Computed values

YAcSeS2 [Pnma] / r2SCAN+D4 / enthalpy of formation: -2.44 eV/atom
Cs$_{2}$FeNiO$_{4}$ [Cm] / r2SCAN+rVV10 / enthalpy of formation: -1.57 eV/atom
As$_{2}$Co [Pbca] / r²SCAN / enthalpy of formation: -0.24 eV/atom; vs measured: As2Co (marcasite, Pnnm): formation enthalpy = -22 kcal/mol (298 K)
Fe$_{2}$RbTe$_{3}$ [Cmcm] / PBE / enthalpy of formation: -0.35 eV/atom